DFT results

[DFT (PBEsol)] TiSiO₄ in I4̄m2, No. 119, +2.4% uniaxial strain along [110], other dimensions held: calculated band gap = 2.12 eV